DFT results

Y2C electride (space group R-3m) / DFT (PBE) / net moment 0.1 μB per atom
alpha-CoI2 (space group P-3m1) / rVV10 (remark: in its own antiferromagnetic order) / net moment 0.0 μB per atom